DFT results

formula & space group & system & method & remark & result \\
\hline
CoAl₃ & #194 & (0001) facet, 11.2-Å-thick slab & MEAM (force field) & - & surface energy 1.35 J/m2 \\
Sc3HfC2S2 & P3m1 & - & HSE06 & doubtful: it includes the strain energy of another functional's geometry & formation energy -1.53 eV/atom \\
Si2C & I-4m2 & (100) surface, 8.1 Å film & r2SCAN+rVV10 & - & surface energy 1.81 J/m2 \\
SnTiNb₂S₈ & #5 & point defect Bi_Sn, site fraction 1/4 & r2SCAN & doubtful: it includes the strain energy of another functional's geometry & substitution energy 0.61 eV \\
ζ-Fe2N-type CV₂ & - & (110) facet, 10.6-Å-thick slab & HSE06 & - & work function 2.93 eV \\
Cd₃Zn₂S₂Te₃ & #44 & - & GW (G₀W₀@r2SCAN) & - & calculated widest gap near the Fermi level 1.671 eV; calculated gap between filled and empty levels 1.671 eV \\
Ti2VN3 & P21/m & (010) surface, 5.9 Å film & PBEsol & - & mean distance to the nearest neighbour 1.956 Å; distance between the film's outermost nuclei 4.431 Å; shortest distance between two atoms 1.891 Å \\
Rh5Cu & P4/mmm & (110) surface, 7.6 Å film & r2SCAN & - & mean distance to the nearest neighbour 2.593 Å; distance between the film's outermost nuclei 5.610 Å; shortest distance between two atoms 2.576 Å \\